Compound	Symmetry	Theory	Result
PdSnSb	F-43m	DFT-r2SCAN	cell volume per atom 23.4 Å^3/atom
Cu4Zn5Ga	#12	DFT-r2SCAN	elastic constant C44 40.6 GPa; elastic constant C55 30.8 GPa; elastic constant C66 54.3 GPa; elastic constant C15 -26.4 GPa; elastic constant C25 14.7 GPa; elastic constant C35 -4.9 GPa
CaLaRhAu	#38	DFT-r2SCAN	mean Bader effective charge QB of Ca 1.37 e; mean Bader effective charge QB of La 1.37 e; mean Bader effective charge QB of Rh -1.37 e; mean Bader effective charge QB of Au -1.36 e
Sc2Ni6C	#225	DFT-r2SCAN	free-carrier plasma energy without interband screening 2.53 eV; lowest plasmon energy 14.58 eV; quasi-static Q_LSPR (−ε1/ε2) at 633 nm 0.01; solar absorptance of an opaque sample 45 %; light transmittance τv of a 10 nm layer 26 %; average interband dielectric loss factor ε″ over the 800–2500 nm band 36
Sr2RhIr3As4	#115	DFT-r2SCAN	number of 4p electrons per arsenic atom in filled states 3.6; occupied As 4p band centre relative to EF -4.52 eV
ZnPdGaO4	#12	DFT-HSE06	theoretical smallest direct band-gap energy Eg,dir 1.51 eV
BaGaAlSe4	#125	r²SCAN+rVV10	number of 4p electrons per selenium atom in filled states 4.8; occupied Se 4p band centre relative to the VBM -1.61 eV
Sr2MgAu2	P4/mbm	DFT-r2SCAN	free-carrier plasma energy without interband screening 4.22 eV; smallest principal value of unscreened ħω_p 3.64 eV; lowest plasmon energy 7.66 eV; quasi-static Q_LSPR (−ε1/ε2) at 633 nm 0.87; solar absorptance of an opaque sample 33 %; light transmittance τv of a 10 nm layer 39 %